DFT results

crystal & symmetry & case & theory & lowest optical phonon at the zone centre (negative if imaginary) [cm⁻¹] \\
\hline
orthorhombic AlGa2As3 & Imm2 & +1% biaxial strain in the (001) plane & GFN1-xTB (tight binding) & 62.10 \\
MgZn3O4 & P3m1 & - & PBEsol & 77.53 \\
rhombohedral Ru4Ge3C & R3 & - & PET-OMat-S (machine-learned potential) & 98.49 \\
GeSi2 & P-3m1 & -1% biaxial strain in the (0001) plane & PBEsol & 72.72 \\
rhombohedral TlScSe2 & R-3m & - & r2SCAN & 44.82 \\
rhombohedral Hf8C5 & R-3m & - & SevenNet-l3i5 (machine-learned potential) & 104.6 \\
cubic silver oxide & - & - & LDA & 30.68 \\
rhombohedral MoZrLi2O6 & R3 & - & MACE-MPA-0 (machine-learned potential) & 133.3 \\